Calculated properties

Ag5Cl4F (I4/mmm); GFN1-xTB (tight binding); calculated band gap: 1.50 eV
ordered LiCl0.5I0.5 (R-3m); GW (G₀W₀@PBE); calculated band gap: 5.26 eV
zinc-blende AlSb; PBEsol; calculated band gap: 1.15 eV [experiment: band gap 1.62 eV (300 K)]
CO3Tl2 (P63/mcm); HSE06@PBE; calculated band gap: 1.53 eV